| compound | symmetry | functional | remark | result |
|---|---|---|---|---|
| ordered Bi2Te1.5Se1.5 | Cm | r2SCAN+rVV10 | - | mean Bader atomic volume of bismuth 25.6 Å3; mean Bader atomic volume of tellurium 40.7 Å3; mean Bader atomic volume of selenium 32.1 Å3 |
| Zn4FrP3 | P4/mmm | r²SCAN | - | effective mass of holes in the a–b plane 0.54 m_0; hole effective mass along c 2.9 m_0 |
| ordered TiTe0.5S1.5 | Pm | r2SCAN+rVV10 | - | density of states at the Fermi level 0.24 per eV per atom |
| Ru2NiV | P4/mmm | r²SCAN | - | shortest Ni–Ru distance 2.59 Å; shortest V–Ru distance 2.59 Å |
| Au6Pt6Sr | Immm | r²SCAN | - | absorptive part of the interband relative permittivity at 3 eV 9.6; absorptive part of the interband relative permittivity at 5 eV 6.4 |
| Ag6Si2O7 | C2/m | r²SCAN | elastically unstable | elastic constant C11 133 GPa; elastic constant C12 70.0 GPa; elastic constant C13 76.0 GPa; elastic constant C22 118 GPa; elastic constant C23 72.8 GPa; elastic constant C33 96.4 GPa |
| PaTl4Se4 | C2/m | r2SCAN+rVV10 | - | electron effective mass along the b axis 0.68 m_0; conduction-band effective mass along the [10−1] axis 1.1 m_0; electron effective mass at 19° from [101] 2.4 m_0 |
| AcCs5O4 | C2/m | HSE | - | calculated band-gap energy 2.23 eV |
| Zn2PdSr | Cmcm | r²SCAN | - | principal component of the electric field gradient at the strontium site 5.35 ×10²¹ V/m²; EFG asymmetry parameter η at the Sr site 0.90; absolute value of the nuclear quadrupole coupling constant of strontium 39.4 MHz; Sr NQR frequency ν_NQR (highest line) 6.12 MHz; principal component of the electric field gradient at the palladium site 7.00 ×10²¹ V/m²; EFG asymmetry parameter η at the Pd site 0.42 |
| Ga6RuCa2 | P-3m1 | r²SCAN | - | PDOS(EF) of calcium 3d orbitals per eV per atom of Ca 0.15; PDOS(EF) of ruthenium 4d orbitals per eV per atom of Ru 0.69; PDOS(EF) of gallium 4s orbitals per eV per atom of Ga 0.029; PDOS(EF) of gallium 4p orbitals per eV per atom of Ga 0.24 |
| Al2ZnCa8 | C2/m | r²SCAN | - | elastic constant C44 27.3 GPa; elastic constant C55 11.3 GPa; elastic constant C66 24.1 GPa; elastic constant C15 -4.6 GPa; elastic constant C25 0.5 GPa; elastic constant C35 0.6 GPa |
| Li2UV2S6 | C2/m | r²SCAN | - | calculated smallest valence-to-conduction band separation at the same k-point 0.49 eV; bandgap calculated with spin–orbit coupling (SOC) 0.41 eV |